Computed values

| Formula | Symmetry | Case | Theory | Remark | Result |
|---|---|---|---|---|---|
| NiS2O7 | P-1 | - | DFT (PBEsol) | - | largest atomic spin magnetic moment 1.637 μ_B |
| CsKRhF6 | P3m1 | +3% shear strain between [0001] and [1-100] | hybrid DFT (HSE06) | - | largest atomic spin magnetic moment 0.805 μ_B |
| Ca2CrIO3 | P4/nmm | in the Ca2CrO3Br lattice | DFT-LDA | - | largest atomic spin magnetic moment 2.198 μ_B |
| CoPt2Sc3 | P4/mmm | at p = 4 GPa | DFT-LDA | doubtful | largest atomic spin magnetic moment 0.000 μ_B |
| GeMoO4 | I41md | - | hybrid DFT (HSE06) | - | largest atomic spin magnetic moment 1.776 μ_B |
| Fe3As2O8 | P-1 | +2% biaxial strain in the (001) plane | hybrid DFT (HSE06) | - | largest atomic spin magnetic moment 3.557 μ_B; energy difference ΔE with respect to the unstrained lattice 4.681 meV/atom; direction-averaged in-plane stress σip (positive for tension) 2.990 GPa |
| Ag2CoSnS4 | I-4 | -0.5% biaxial strain in the (001) plane | AK13 | - | largest atomic spin magnetic moment 2.415 μ_B |
| Cs2RbFeF6 | I4/m | spins alternating (101) planes | DFT (r2SCAN) | - | largest atomic spin magnetic moment 4.264 μ_B |